Simulation summary

Task: estimate the DFT-r2SCAN result for Y6PdSe5 (space group C2/m).
Answer: formation enthalpy -1.85 eV atom⁻¹

Q: What does DFT-r2SCAN give for Sc4CO (space group Imma)?
A: The plasma frequency is 2.83 eV, the r.m.s. Fermi speed is 2.72 ×10⁵ m/s, the bulk resistivity × electron mean free path is 17.3 ×10⁻¹⁶ Ω m², the plasma frequency along the direction where it is lowest is 2.72 eV, the largest principal value of ωp is 2.94 eV and the figure of merit ρλ along the optimal transport axis is 16.1 ×10⁻¹⁶ Ω m².

Task: estimate the DFT-r2SCAN result for WMo (space group C2/m).
Answer: partial DOS of W 5d states at EF per eV and W atom 0.34 and partial DOS of Mo 4d states at EF per eV and Mo atom 0.41

Task: estimate the DFT-r2SCAN result for CaPd2F8 (space group C2/m).
Answer: bulk modulus B 47 GPa